Calculated properties

Within HSE06 on r2SCAN geometries, a Ga atom (neighbours O at 1.83, 1.84 and 1.91 Å; H at 1.55 Å; nearest metal Zn at 3.05 Å; 1.55 Å from the defect) at an O vacancy holding two H (charge 0; as two H on metals; the missing O was bonded to 3 Ga; nearest metals Ga at 1.9 Å, Ga at 2.0 Å, Ga at 2.4 Å, Ga at 3.3 Å and Ga at 3.4 Å) in amorphous Ga-Zn oxide (Ga:Zn = 2:1) (remark: such values missed their lab check; a learned potential made the glass) is found to have a ⁷¹Ga QCC (C_Q) of -18.9 MHz and an asymmetry η<sub>Q</sub> of the quadrupole coupling tensor of 0.75.
Within LAK on r2SCAN geometries, a Ga atom (bonded to 4 O; to 5 O without the defect; 2.52 Å from the defect) at an O vacancy holding two H (charge 0; as two H on metals; the missing O was bonded to 1 In and 2 Ga; nearest metals Ga at 1.8 Å, In at 2.1 Å, Ga at 2.5 Å, Zn at 3.3 Å and Ga at 3.4 Å) in a-InGaZnO (In:Ga:Zn = 2:3:1) (remark: such values missed their lab check; a learned potential made the glass) is found to have a ⁷¹Ga QCC (C_Q) of 13.1 MHz.
A Ga atom (bonded to 4 O at 1.79 to 1.91 Å) in low-density a-InGaZnO<sub>4</sub> (ρ = 5.24 g/cm³) (defect-free, quenched sample 7) was studied in HSE06 on r2SCAN geometries (remark: such values missed their lab check; a learned potential made the glass), where its ⁷¹Ga QCC (C_Q) equals -24.9 MHz.
A Ga atom (bonded to 4 O; 3.00 Å from the defect) at interstitial H (charge -1; as a hydroxyl; nearest metals Zn at 2.4 Å, Ga at 2.6 Å, Ga at 2.7 Å, Zn at 3.0 Å and Ga at 3.0 Å) in amorphous In-Ga-Zn oxide (In:Ga:Zn = 1:1:2) was studied in LAK on r2SCAN geometries (remark: such values missed their lab check; a learned potential made the glass; metals trap two of the electrons, and in HSE06 such forms are almost never as stable as charge +1), where its ⁷¹Ga QCC (C_Q) equals -28.6 MHz.
Within LAK on r2SCAN geometries, a Ga atom (bonded to 4 O; 3.79 Å from the defect) at an O vacancy (charge +2; the missing O was bonded to 3 Ga; nearest metals Ga at 2.2 Å, Ga at 2.3 Å, Ga at 2.7 Å, Ga at 3.3 Å and Ga at 3.8 Å) in amorphous Ga2O3 (remark: such values missed their lab check; a learned potential made the glass) is found to have a ⁷¹Ga QCC (C_Q) of 30.3 MHz.
A Ga atom (bonded to 5 O at 1.87 to 1.98 Å) in a-InGaZnO (In:Ga:Zn = 2:2:1) (defect-free, quenched sample 2) was studied in r2SCAN with semicore states (remark: such values missed their lab check; a learned potential made the glass), where its ⁷¹Ga QCC (C_Q) equals -6.0 MHz.
A Ga atom (bonded to 4 O; 3.84 Å from the defect) at interstitial H (charge -1; as H on metal; nearest metals In at 1.9 Å, In at 2.3 Å, In at 2.7 Å, In at 3.2 Å and Ga at 3.4 Å) in amorphous ternary oxide containing indium and gallium in a mole ratio of 1 to 1 was studied in HSE06 on r2SCAN geometries (remark: such values missed their lab check; a learned potential made the glass; usually not the lowest form at this charge), where its ⁷¹Ga QCC (C_Q) equals 16.0 MHz.
Within LAK on r2SCAN geometries, a Ga atom (bonded to 4 O; 3.52 Å from the defect) at an O vacancy (charge +2; the missing O was bonded to 2 In and 2 Zn; nearest metals Zn at 2.2 Å, Zn at 2.4 Å, In at 2.5 Å, In at 2.7 Å and Ga at 2.9 Å) in a-InGaZnO (In:Ga:Zn = 2:1:1) (remark: such values missed their lab check; a learned potential made the glass; includes a lasting rearrangement of the glass) is found to have a ⁷¹Ga QCC (C_Q) of 22.0 MHz.
Within HSE06 on r2SCAN geometries, a Ga atom (bonded to 4 O; 3.38 Å from the defect) at an O vacancy (charge +2; the missing O was bonded to 1 Ga and 2 Zn; nearest metals Zn at 2.4 Å, Zn at 2.6 Å, Ga at 2.8 Å, Ga at 3.4 Å and Ga at 3.4 Å) in a-InGaZnO (In:Ga:Zn = 1:3:2) (remark: such values missed their lab check; a learned potential made the glass) is found to have a ⁷¹Ga QCC (C_Q) of 10.2 MHz.
Within r2SCAN, a Ga atom (bonded to 4 O at 1.82 to 1.89 Å) in a-InGaZnO (In:Ga:Zn = 3:1:2) (defect-free, quenched sample 7) (remark: such values missed their lab check; a learned potential made the glass) is found to have a ⁷¹Ga QCC (C_Q) of 8.4 MHz and an asymmetry η<sub>Q</sub> of the quadrupole coupling tensor of 0.76.
A Ga atom (bonded to 5 O at 1.88 to 2.08 Å) in amorphous In-Ga oxide (In:Ga = 1:2) (defect-free, quenched sample 2) was studied in r2SCAN with semicore states (remark: such values missed their lab check; a learned potential made the glass), where its ⁷¹Ga QCC (C_Q) equals -15.9 MHz.
Within HSE06 on r2SCAN geometries, a Ga atom (bonded to 4 O; 3.67 Å from the defect) at an O vacancy (charge 0; the missing O was bonded to 2 Ga and 1 Zn; nearest metals Zn at 1.6 Å, Ga at 1.6 Å, Ga at 1.6 Å, Ga at 3.1 Å and Ga at 3.3 Å) in amorphous In-Ga-Zn oxide (In:Ga:Zn = 1:2:1) (remark: such values missed their lab check; a learned potential made the glass; the sign means little, as η is near 1) is found to have a ⁷¹Ga QCC (C_Q) of 22.6 MHz.
Within LAK on r2SCAN geometries, a Ga atom (bonded to 4 O at 1.85 to 1.97 Å) (the lower in coupling of 2 such) in amorphous Ga-Zn oxide (Ga:Zn = 5:1) (defect-free, quenched sample 2) (remark: such values missed their lab check; a learned potential made the glass) is found to have a ⁷¹Ga QCC (C_Q) of -24.4 MHz.
A Ga atom (bonded to 4 O at 1.83 to 1.88 Å) (the lower in coupling of 2 such) in amorphous ternary oxide containing indium and gallium in a mole ratio of 1 to 5 (defect-free, quenched sample 1) was studied in HSE06 on r2SCAN geometries (remark: such values missed their lab check; a learned potential made the glass; the sign means little, as η is near 1), where its ⁷¹Ga QCC (C_Q) equals 7.1 MHz.
A Ga atom (bonded to 4 O; 2.77 Å from the defect) at an O vacancy (charge +2; the missing O was bonded to 1 Ga and 3 Zn; nearest metals Zn at 1.9 Å, Zn at 2.4 Å, Ga at 2.8 Å, Zn at 3.0 Å and Zn at 3.1 Å) in amorphous In-Ga-Zn oxide (In:Ga:Zn = 1:3:6) was studied in r2SCAN (remark: such values missed their lab check; a learned potential made the glass; the sign means little, as η is near 1), where its ⁷¹Ga QCC (C_Q) equals -10.5 MHz and its asymmetry η<sub>Q</sub> of the quadrupole coupling tensor equals 0.93.
A Ga atom (bonded to 4 O at 1.81 to 1.88 Å) (the lower in coupling of 2 such) in amorphous ternary oxide containing indium and gallium in a mole ratio of 2 to 1 (defect-free, quenched sample 2) was studied in LAK on r2SCAN geometries (remark: such values missed their lab check; a learned potential made the glass), where its ⁷¹Ga QCC (C_Q) equals 14.0 MHz.
Within LAK on r2SCAN geometries, a Ga atom (bonded to 4 O at 1.79 to 1.92 Å) in amorphous ternary oxide containing gallium and zinc in a mole ratio of 1 to 2 (defect-free, quenched sample 2) (remark: such values missed their lab check; a learned potential made the glass) is found to have a ⁷¹Ga QCC (C_Q) of 19.4 MHz.